{"compound": "Hf2ZrNb2N5", "space_group": "R-3m", "system": "+2% biaxial strain in the (0001) plane", "method": "PBE", "near-Fermi-level density of states (DOS, window half-width ≈ 0.2 eV) [states/eV per atom]": 0.424, "avg. in-plane stress (+ = tension) [GPa]": 6.663}
{"compound": "NbTaSi₂", "space_group": "Pmm2", "system": "uniaxially strained by -1% along [001]", "method": "SCAN", "near-Fermi-level density of states (DOS, window half-width ≈ 0.2 eV) [states/eV per atom]": 0.357, "avg. Fermi velocity vF [10⁵ m/s]": 7.355}
{"compound": "CrNbS₄", "space_group": "P-6m2", "system": "at a pressure of 4 GPa", "method": "r2SCAN", "remark": "doubtful", "near-Fermi-level density of states (DOS, window half-width ≈ 0.2 eV) [states/eV per atom]": 0.451}
{"compound": "TaNbCN", "space_group": "P3m1", "method": "PBE", "near-Fermi-level density of states (DOS, window half-width ≈ 0.2 eV) [states/eV per atom]": 0.521, "avg. Fermi velocity vF [10⁵ m/s]": 3.655}
{"compound": "NaAgB₂", "space_group": "P-6m2", "system": "at a pressure of 6 GPa", "method": "PBE+D4", "near-Fermi-level density of states (DOS, window half-width ≈ 0.2 eV) [states/eV per atom]": 0.132}
{"compound": "TiTaSi₄", "space_group": "F222", "system": "uniaxial strain ∥ [100]: +4.5%, transverse dimensions constant", "method": "r2SCAN", "near-Fermi-level density of states (DOS, window half-width ≈ 0.2 eV) [states/eV per atom]": 0.249, "strain energy Es [meV/atom]": 31.45, "uniaxial stress (tension positive) [GPa]": 14.84}
{"compound": "Mg₂Cu₃Ag", "space_group": "R-3m", "method": "PBE", "near-Fermi-level density of states (DOS, window half-width ≈ 0.2 eV) [states/eV per atom]": 0.408}
{"compound": "Pt4GeSi3", "space_group": "Pm", "method": "r²SCAN+rVV10", "near-Fermi-level density of states (DOS, window half-width ≈ 0.2 eV) [states/eV per atom]": 0.219}